Calculated properties

| compound | symmetry | case | functional | remark | result |
|---|---|---|---|---|---|
| silicon | Fd-3m, #227 | Pt_Si at the vacancy-type Frank partial, Burgers vector 1/3⟨111⟩, line along ⟨110⟩, fault plane (111), core structure: 5/7 ring, with every atom fourfold, one defect per 15.4 Å of line | r2SCAN meta-GGA | - | distance from Pt to its nearest atom (in the bulk, charge 0) 2.33 Å; Löwdin charge of Pt (in the bulk, charge 0) 0.39 e; relaxation volume (in the bulk, charge 0) -2.2 Å³ |
| reaction of adsorbed Hf(NH3)Br to give adsorbed Hf(HBr)(NH2) on a slab of HfN(100) terminated by Hf/N | - | - | rev-vdW-DF2 | this method missed its lab check; the path's real top is probably higher; only an estimate, as no saddle converged; a reactant or product has no intact minimum | activation barrier from the adsorbed reactant 1.71 eV |
| a-InGaO (In:Ga = 2:1) | - | O atom (bonded to 3 In and 1 Ga at 1.85 to 2.33 Å), defect-free, quenched sample 6 | LAK on r2SCAN geometries | such values missed their lab check; a learned potential made the glass; the sign means little, as η is near 1 | quadrupole coupling C_Q of ¹⁷O -3.14 MHz |
| otherwise hydrogen-covered silicon (001)-(2×1) surface with SB steps in the rebonded configuration | - | reaction Cl* + H* → HCl(g) (recombinative desorption) at the two atoms of the upper terrace's last dimer (Si-Cl and Ge-H), 4.73 nm² cell | HSE06-D3(BJ)//r2SCAN+rVV10 with a CCSD(T) cluster correction | not checked against measurements | reaction energy (to the separated products) 2.58 eV; reaction energy (to the adsorbed products, before desorption) 2.40 eV; desorption energy of the gaseous product 0.18 eV |